the RPA on formation and cohesion (on r2SCAN's orbitals) predicts that rock-salt titanium nitride has a cohesive energy E_coh from ACFDT-RPA of 6.45 eV per atom. Experimentally, it has a cohesive energy of 6.6 eV per atom (NaCl type).